DFT results

| Compound | Space group | Functional | Magnetization M [Bohr magnetons per atom] |
|---|---|---|---|
| Mg2MnPd9 | P4/mmm, no. 123 | DFT-r2SCAN | 0.00 |
| Ba3Fe2O9Pt | P-3m1, no. 164 | r2SCAN+U | 0.00 |